First-principles data

With r²SCAN+rVV10, we obtain for a surface O atom (bonded to 3 Mg, and to O of the adsorbate; 2.7 Å below the adsorbate-free surface's top heavy atom) beside adsorbed atomic O on fluorinated MgO(111), with 13.1 bridging F per nm² (coverage 1.09 per nm²) (remark: a bond of the surface opens) a d(O–Mg) of 1.93 angstrom and a surface–adsorbate O–O bond distance of 1.42 angstrom.